Simulation summary

Fe5Co (103) (P4/mmm) by r2SCAN meta-GGA => surface energy γ 2.63 J/m²
Co2Mn3O8 (010) (Pmn21) by r2SCAN meta-GGA => surface energy γ 1.05 J/m²